First-principles data

[v2-sregTM] Al3CuFe2 (P4/mmm): electronic density of states near the Fermi level (within about 0.4 eV) = 0.825 states/eV per atom, largest local magnetic moment (spin contribution) = 0.026 Bohr magnetons
[PET-OMAD-S (machine-learned potential)] Cs5AuAs2 (R-3m): heat of formation = -0.4 eV per atom
[DFT (LDA)] Ni3B(100) slab (Cmcm), film 6.8 angstroms in thickness (remark: doubtful: it includes the strain energy of another functional's geometry): surface formation energy = 3.2 J/m2
[DFT-PBEsol] AlGa3N2P2 (P3m1), Se substitutional on N (next to 1 Al and 3 Ga), 1/8 substitution: substitution energy E_sub = 0.5 eV
[AM05] Al3Ni2Y (P6/mmm): electronic density of states near the Fermi level (within about 0.4 eV) = 0.468 states/eV per atom
[hybrid DFT (HSE06)] Ir5Ta (Cmmm), neutral antisite Ir on the Ta sublattice, calculated in a cell of 36 atoms: electronic density of states near the Fermi level (within about 0.4 eV) = 0.565 states/eV per atom
[DFT (r2SCAN)] Sc2CoAs (Amm2): cell length a = 3.885 Å, length of lattice vector b = 3.595 Å, length of lattice vector c = 9.921 Å, mass density = 5.364 g/cm^3, avg. NN distance r_NN = 2.594 Å, minimum atomic pair distance r_min = 2.486 Å
[DFT-PBEsol] Zn2Pu (Fd-3m): cell length a = 7.530 Å, mass density = 11.66 g/cm^3, avg. NN distance r_NN = 2.816 Å, mean bond length at the Zn site for 6-fold coordination = 2.662 Å; vs measured: a = 7.76 Å (Cu2Mg type, Pu-rich), density 10.54 g/cm³ (Cu2Mg type, from X-ray cell)